Computed values

We ran GGA-PBEsol on Ti2Fe3Ga (P63/mmc) (remark: doubtful) and found that its magnetization M is 0.55 Bohr magnetons per atom.